{"compound": "In3GaAsN2Sb", "space_group": "Cm", "method": "rVV10", "remark": "doubtful: it includes the strain energy of another functional's geometry", "energy of mixing from In3GaAs3Sb and In3GaN3Sb in the Cm structure [meV/atom]": -10.12}